Calculated properties

When BeMg₃SeTe₃ (Cm) is calculated with HSE06 hybrid DFT, the computed VBM–CBM gap is 2.88 eV.